Calculations on the aluminum–sulfur complex (AlHf–SO) in baddeleyite-type HfO2 with HSE (remark: Al_Hf–S_O(+7) has rearranged away from the named sites; the host may rearrange around Al_Hf–S_O(+7); Al_Hf–S_O(+7) may not be converged; a level of Al_Hf–S_O may be missing) yield a net spin moment (charge +7) of 0 μB.